First-principles data

Ta2CoAl3 (P63/mmc) by PET-OMat-S (machine-learned potential) -> lowest optical-branch frequency at the BZ center (negative for an imaginary mode) 83.88 cm⁻¹
Ti2Co3Ga (P-3m1, no. 164) by MACE-MPA-0 (machine-learned potential) -> lowest optical-branch frequency at the BZ center (negative for an imaginary mode) 88.49 cm⁻¹
InGaWO6 (P-421m, no. 113) by PET-OMat-S (machine-learned potential) -> lowest optical-branch frequency at the BZ center (negative for an imaginary mode) 68.71 cm⁻¹
BeZn4S5 (I-4m2, no. 119) by PET-OMAD-S (machine-learned potential) -> lowest optical-branch frequency at the BZ center (negative for an imaginary mode) 72.18 cm⁻¹
Sc3Ga4Ge2 (P-62m, no. 189) by PET-MAD-S 1.6 (machine-learned potential) -> lowest optical-branch frequency at the BZ center (negative for an imaginary mode) 79.30 cm⁻¹
MnFe2Ni (P4mm, no. 99) by PET-OMat-S (machine-learned potential) -> lowest optical-branch frequency at the BZ center (negative for an imaginary mode) 152.9 cm⁻¹
Hf6InN (R-3, no. 148) by PET-OMat-S (machine-learned potential) -> lowest optical-branch frequency at the BZ center (negative for an imaginary mode) 52.42 cm⁻¹
ZrTa8Nb2 (C2/m, no. 12) by PET-MAD-S 1.6 (machine-learned potential) -> lowest optical-branch frequency at the BZ center (negative for an imaginary mode) 55.72 cm⁻¹
ScIn3GaN5 (Imm2) by PBEsol -> lowest optical-branch frequency at the BZ center (negative for an imaginary mode) 75.37 cm⁻¹
LaPd2GeSb (P4/nmm, no. 129) by PBEsol -> lowest optical-branch frequency at the BZ center (negative for an imaginary mode) 40.48 cm⁻¹
Ca3PdCu (P21/m, no. 11) by PET-MAD-S 1.6 (machine-learned potential) -> lowest optical-branch frequency at the BZ center (negative for an imaginary mode) 61.08 cm⁻¹
ZrAg5 (C2/m, no. 12) by MACE-MPA-0 (machine-learned potential) -> lowest optical-branch frequency at the BZ center (negative for an imaginary mode) 61.20 cm⁻¹